{"formula": "bixbyite In2O3", "sg": "Ia-3", "case": "Er on In's site, C2-symmetric In site, charge +2, no free-carrier scattering, 1e20 defects/cm³", "xc": "PBEsol (partly with r2SCAN force constants) + T-matrix and Boltzmann transport", "remark": "the same calculation in r2SCAN missed its lab check on dopants that give free carriers; the defect's scattering is probably a little low", "average phonon-defect scattering rate at 0.5 THz due to force-constant changes only [ns⁻¹]": 0.093, "average phonon-defect scattering rate at 1 THz due to force-constant changes only [ns⁻¹]": 1.4, "average phonon-defect scattering rate at 1.5 THz due to force-constant changes only [ns⁻¹]": 7.3, "average phonon-defect scattering rate at 2 THz due to force-constant changes only [ns⁻¹]": 26, "average phonon-defect scattering rate at 3 THz due to force-constant changes only [ns⁻¹]": 78, "average phonon-defect scattering rate at 4 THz due to force-constant changes only [ns⁻¹]": 76}